DFT results

[rev-vdW-DF2 with spin-orbit coupling] 5-layer stack of MoS2 in AbA BcB CbC AcA CbC stacking, sites lettered from the bottom, anions in capitals (remark: not checked against measurements): electrostatic potential offset of layer 2 relative to layer 1 (averaged over each layer's atoms, layers labelled from the bottom) = -52.9 mV, electrostatic potential offset of layer 3 relative to layer 2 (averaged over each layer's atoms, layers labelled from the bottom) = 0.1 mV, electrostatic potential offset of layer 4 relative to layer 3 (averaged over each layer's atoms, layers labelled from the bottom) = 61.8 mV, electrostatic potential offset of layer 5 relative to layer 4 (averaged over each layer's atoms, layers labelled from the bottom) = -70.0 mV